Simulation summary

At the r2SCAN+rVV10 level, RbF$_{3}$ [Cmcm, no. 63] shows a magnetic moment per atom of 0.00 Bohr magnetons per atom.